Task: estimate the r2SCAN result for amorphous Pd<sub>80</sub>Si<sub>20</sub> (ISPIN = 1, neighbour if d<sub>ij</sub> < r<sub>i</sub> + r<sub>j</sub> + 0.45 Å (covalent radii)) (remark: a learned potential made the glass).
Answer: mean number of Pd neighbours of Pd 9.67, mean number of Si neighbours of Pd 2.11 and mean number of Pd neighbours of Si 8.45